{"compound": "C8H14CuO12", "space_group": "P21, no. 4", "method": "r²SCAN+rVV10", "computed minimum direct band gap [eV]": 1.87}
{"compound": "Nd4RhBr5", "space_group": "C2/m", "method": "r²SCAN+rVV10", "shortest Nd–Rh bond length [Å]": 2.76, "shortest Nd–Br bond length [Å]": 2.99}
{"compound": "C6H12CaO12Zn", "space_group": "C2/c, no. 15", "method": "r²SCAN+rVV10", "elastic shear modulus [GPa]": 15.7, "Young's modulus of elasticity [GPa]": 40.8, "Poisson coefficient": 0.30, "crystal density [g/cm^3]": 2.23, "bulk modulus B [GPa]": 30.3, "universal anisotropy factor AU": 1.5}
{"compound": "anti-K2NiF4-type Ca4As2O", "method": "r²SCAN", "O quadrupolar coupling constant CQ (absolute value) [MHz]": 2.37, "highest pure quadrupole resonance frequency of oxygen [MHz]": 0.710}
{"compound": "VZnLiO4", "space_group": "Imma, no. 74", "method": "r²SCAN", "electron DOS mass mde [m_0]": 11, "effective conduction band density of states (300 K) [cm^-3]": 8.7e+20, "E_CB2 − E_CB1 [eV]": 0.00, "effective mass (holes) [m_0]": 1.6, "hole density-of-states effective mass [m_0]": 1.5, "300 K effective density of valence-band states NV [cm^-3]": 4.8e+19}
{"compound": "Hf3Pb2S8", "space_group": "C2/m, no. 12", "method": "r²SCAN+rVV10", "avg. Bader vol. (Pb) [Å^3]": 25.7, "avg. Bader vol. (Hf) [Å^3]": 12.3, "avg. Bader vol. (S) [Å^3]": 29.3}
{"compound": "Y2CuSn3", "space_group": "Fmmm", "method": "r²SCAN", "Im ε_inter at ħω = 0.5 eV": 34, "Im ε_inter at ħω = 0.75 eV": 18, "Im ε_inter at ħω = 1 eV": 20, "Im ε_inter at ħω = 1.25 eV": 26, "Im ε_inter at ħω = 1.5 eV": 32, "Im ε_inter at ħω = 2 eV": 26}
{"compound": "Ga2IrLa2", "space_group": "C2/m, no. 12", "method": "r²SCAN", "B0 [GPa]": 68}